Computed values

Q: What does diffusion Monte Carlo on cohesion (with LDA's fixed nodes) give for rhombohedral rubidium iodate (RbIO<sub>3</sub>) in R3m?
A: The DMC cohesive energy is 2.99 eV atom⁻¹.

Q: What does r²SCAN+U give for tetragonal TiTaO<sub>4</sub> in I4<sub>1</sub>md?
A: The maximum on-site magnetic moment is 0.68 Bohr magnetons, the magnetization is 0.00 T and the energetic preference for ferromagnetism over the lowest-lying alternative ordering is -2 meV per magnetic atom.

Q: What does r²SCAN+U+rVV10 give for monoclinic Mn<sub>7</sub>S<sub>2</sub>Cl<sub>10</sub> in P2/m?
A: The atomic volume is 21.9 A^3/atom.

Task: estimate the HSE06 result for KBaMgF5 in P4/nmm.
Answer: calculated band-gap energy 8.32 eV

Q: What does r²SCAN+rVV10 give for tetragonal YTaBr<sub>8</sub> in I-4?
A: The formation enthalpy is -1.32 eV atom⁻¹.

Task: estimate the r2SCAN result for hexagonal Sr<sub>2</sub>Ca<sub>2</sub>Al<sub>5</sub> in P6<sub>3</sub>/mmc.
Answer: formation enthalpy -0.30 eV atom⁻¹

Task: estimate the r2SCAN result for tetragonal Pb<sub>2</sub>TiVO<sub>6</sub> in I4mm.
Answer: magnetic moment per atom 0.00 μB per atom

Task: estimate the PBE result for monoclinic CuAlF<sub>6</sub> in P2<sub>1</sub>/c.
Answer: ρ<sub>calc</sub> 3.61 g/cm3, decomposition energy (negative if stable) 8 meV/atom and cohesive energy of the solid 4.15 eV atom⁻¹